DFT results

SiH3SiHSiH3 adsorbed on Ni-terminated δ-Ni2Si(100) (axes b < a < c) precovered with 5.7 Cl per nm² (1.05 nm² cell) was studied in rev-vdW-DF2, where its nearest-neighbour Si_ads–Ni_surf distance equals 2.29 Å, its shortest bond between an Si atom of the adsorbate and an Si atom of the surface equals 2.88 Å, its nearest-neighbour H_ads–Ni_surf distance equals 1.56 Å, its d_max(Si-H) within the adsorbate equals 1.68 Å and its d_Si–Si of the adsorbed species equals 2.37 Å.
The gold-chromium pair (Au_Si–Crᵢ) in elemental silicon (Si) (charge -1, spin 2, about Cs symmetry, nucleus: Si with 4 Si at 2.31 to 2.36 Å, 4.8 Å from the atom with the most spin, mean of 2 alike) was studied in PBEsol on HSE06 geometries (remark: not a gapped ground state in this method; sensitive to the k-mesh; the isotropic part lacks core polarization), where its ²⁹Si isotropic hyperfine coupling constant equals -11.2 MHz and its ²⁹Si anisotropic HFCC A_aniso (A∥ = A_iso + 2A_aniso) equals -0.64 MHz.
Within ωB97X-D3(BJ), the product complex of the gas-phase ligand exchange Mo((CH3)3CN)2(N(CH3)2)2 + SiH2Cl2 → MoH((CH3)3CN)2(N(CH3)2) + SiHCl2N(CH3)2 (singlet) is found to have a Mo–N distance (bond broken in the reaction) of 2.21 Å, a Mayer bond order of the Mo–N bond broken in the reaction of 0.46, a Si–H distance (bond broken in the reaction) of 4.15 Å, a Mayer bond order of the Si–H bond broken in the reaction of 0.00, a Mo–H separation for the bond created by the reaction of 1.70 Å and a Mo–H Mayer BO (bond made in the reaction) of 0.82.
P-4m2 InAlP₂ doped with 1.4×10²¹ cm⁻³ Cd (12.5% of the In sites) (ordered alloy, periodic array of neutral dopants, at the undoped r2SCAN lattice, no spin-orbit coupling) was studied in HSE06 on r²SCAN geometries (remark: not checked against measurements), where its distance of the Fermi level below the top of the valence band when as many holes are added to the undoped host's rigid bands equals 0.306 eV and its Fermi-level DOS of the undoped crystal in the rigid-band approximation (RBA) at the same hole density p equals 9e+21 per eV per cm³.
Within r2SCAN meta-GGA, GaSb (F-43m) at a substitutional Cd doping level of 5.5×10²⁰ cm⁻³ (Ga-site dopant fraction x = 3.12%) (periodic array of neutral dopants, at the undoped r2SCAN+rVV10 lattice, no spin-orbit coupling) (remark: not checked against measurements) is found to have a depth of the Fermi level below the VBM (pristine host, same hole density, compensating jellium) of 0.253 eV.
A C atom (bonded to H and 2 C, and to Ru of the surface; one of 2 alike) of intact adsorbed RuCp2 on bare RuAl(110) (coverage 1.00 per nm²) was studied in r²SCAN+rVV10 (remark: partly dissociated, with a bond stretched by over 18%; at best metastable, as a reacted form is lower), where its internuclear distance of the carbon-hydrogen bond equals 1.09 Å, its minimum C–C bond length equals 1.45 Å, its longest C-C bond distance equals 1.51 Å, its d(C–Ru_surf) equals 2.15 Å and its height h above the top non-H atom of the adsorbate-free slab equals 2.1 Å.
The reaction Al-N-H* + TaCl5 → Al-N-TaCl4* + HCl (next cycle's ligand exchange; following N-H* + AlMe3 → N-AlMe2* + CH4 and then N-AlMe2* + NH3 → N-AlMe(NH2)* + CH4 and then N-AlMe(NH2)* + NH3 → N-Al(NH2)2* + CH4; the grafted Al is bonded to one N and two NH2 of the surface) on (0001) face of β-Si₃N₄ bearing 6.0 NH₂ and 6.0 NH per 100 Å² (1.50 nm² cell) was studied in transition-state theory on RPBE//r²SCAN+rVV10 (remark: r2SCAN+rVV10 missed its lab check on barriers; a higher saddle may lie on the way; other bonds change too; this method's largest rise lies between other states), where its base-10 logarithm of the forward reaction rate constant (s⁻¹) from the adsorbed complex at 100 °C equals 0.0, its base-10 logarithm of the forward reaction rate constant (s⁻¹) from the adsorbed complex at 200 °C equals 2.9, its base-10 logarithm of the forward reaction rate constant (s⁻¹) from the adsorbed complex at 300 °C equals 4.8 and its base-10 logarithm of the forward reaction rate constant (s⁻¹) from the adsorbed complex at 400 °C equals 6.2.
Within PBEsol ΔSCF on r²SCAN+rVV10 geometries, a Br atom (bonded to Ti) of intact adsorbed TiBr4 on O(2×2)/Ru(0001) surface with hcp-site O at 1/4 ML coverage (coverage 0.99 per nm²) (remark: not checked against measurements; partly dissociated, with a bond stretched by over 18%; at best metastable, as a reacted form is lower; a bond of the surface opens) is found to have a Br 3d5/2 BE shift (after adding the work function of the surface without adsorbates, reference: Br attached to Ti in TiBr₄ vapor) of -2.36 eV.